DFT results

r2SCAN predicts that rhombohedral Cu3ScSe3 (space group #148) (at 5 GPa) has a change in volume of -5.955 %.

PBE+D3(BJ) gives rhombohedral Ga2TeSe (space group #160) (at 4 GPa) a change in volume of -9.372 %.

PBEsol predicts that trigonal HgCdTe2 (space group #156) (at 4 GPa) has a change in volume of -7.654 %.

r2SCAN predicts that trigonal Al5GaP3As3 (space group #156) (at 2 GPa) has a change in volume of -2.308 %.

PBE predicts that Pb2ZnS2Te (space group I4mm) (at 1.5 GPa) has a change in volume of -3.620 %.

PBEsol gives rhombohedral antimony (space group #166) (at 2 GPa) a change in volume of -3.888 %.

PBE gives hexagonal SnGaFe6 (space group #187) (at 5 GPa) a change in volume of -2.989 %.

PBE gives trigonal W2HfN3 (space group #164) (at 4 GPa) a change in volume of -1.233 %.

PBEsol gives tetragonal tungsten digermanide (space group #139) (at 3 GPa) a change in volume of -1.503 %.

PBE predicts that tetragonal PbCu2PAs (space group #99) (at 8 GPa) has a change in volume of -10.55 %.

r2SCAN gives tetragonal RuNb3CN2 (space group #107) (at 6 GPa) a change in volume of -1.949 %.

PBEsol predicts that tetragonal zinc indium telluride (space group #82) (at 6 GPa) has a change in volume of -12.82 %.